Simulation summary

When Au1 Ga2 Ir1 La1 (P4/nmm, #129) is calculated with vdW-DF-C09, the density of electronic states g(E) within roughly 0.2 eV on either side of the Fermi level is 0.703 states/eV per atom.
We ran HSE06 on the Fe1 Ge1 Nb1(010) surface (Pnma, #62) (slab thickness = 9.5 Å) and found that its density of electronic states g(E) within roughly 0.2 eV on either side of the Fermi level is 0.341 states/eV per atom, its spin polarization near the Fermi level is -21.29 % and its maximum atom-resolved spin moment is 3.219 μ_B.
We ran vdW-DF-C09 on the Ti1 Zn3(0001) surface (P63/mmc, #194) (slab thickness = 10.7 Å) and found that its density of electronic states g(E) within roughly 0.2 eV on either side of the Fermi level is 0.858 states/eV per atom.
We ran r2SCAN on the MnP-type WP(110) surface (Pnma, #62) (slab thickness = 8.4 Å) and found that its density of electronic states g(E) within roughly 0.2 eV on either side of the Fermi level is 0.537 states/eV per atom.